DFT results

| Formula | Space group | Theory | Computed energy band gap [eV] |
|---|---|---|---|
| monoclinic C6Cl4S4 | P21/c | evGW@r²SCAN | 3.6 |